Computed values

At the DFT (PBEsol) level, a titanium atom occupying a manganese lattice site (site 1 of 2) in FeMn3S6 [R-3] (1 out of 9) shows a N(E) within ~0.4 eV of E_F of 0.545 states/eV per atom, a spin polarisation of the electronic states near the Fermi level of -21.85 %, a net spin magnetisation per cell of 18.79 μ_B and a largest local magnetic moment (spin contribution) of 2.333 μ_B.

At the r2SCAN+rVV10 level, a neutral Al vacancy in ZnAl [P4/nmm] (32-atom cell, Zn-rich) shows an E_f of 0.7 eV.

At the MACE-MPA-0 (machine-learned potential) level, a neutral Br vacancy in K4CdBr6 [R-3c] (44-atom cell, from the pure elements) shows an E_f of 2.2 eV.

According to r2SCAN+SOC, a neutral antimony-on-tin antisite in SnGaZnSb3 [Imm2] (relative to the pure elements, supercell of 30 atoms) (remark: doubtful: it includes the strain energy of another functional's geometry) has an E_f of 0.9 eV.